Q: What does DFT (PBE) give for Mo5Ge3 in P63/mcm?
A: The spin moment at the Mo site is 0.00 Bohr magnetons.

Q: What does r²SCAN+D3 give for Cl2MoO in #12?
A: The spin moment at the Mo site is 0.34 Bohr magnetons.

Task: estimate the optB88-vdW result for I2Mo in #64.
Answer: spin moment at the Mo site 0.00 Bohr magnetons

Q: What does r²SCAN-L give for GaMo4S8 in F-43m?
A: The spin moment at the Mo site is 0.17 Bohr magnetons.

Task: estimate the r²SCAN+U result for monoclinic MoO2.
Answer: spin moment at the Mo site 1.24 Bohr magnetons

Q: What does OFR2 give for Ir3Ge7-type Mo3Sb7?
A: The spin moment at the Mo site is 0.00 Bohr magnetons.

Task: estimate the DFT (PBE) result for delta3-MoN.
Answer: spin moment at the Mo site 0.00 Bohr magnetons

Q: What does PBE+U give for Mo2S3 in #11?
A: The spin moment at the Mo site is 2.13 Bohr magnetons.

Q: What does PBE+U give for Mo2N in I41/amd?
A: The spin moment at the Mo site is 1.85 Bohr magnetons.

Task: estimate the optB86b-vdW result for F5Mo in #12.
Answer: spin moment at the Mo site 0.43 Bohr magnetons

Q: What does PBE+D3 give for red bronze KMo3O9?
A: The spin moment at the Mo site is 0.00 Bohr magnetons.

Task: estimate the DFT (PBE) result for CeMoO4Cl in Pc.
Answer: spin moment at the Mo site 0.06 Bohr magnetons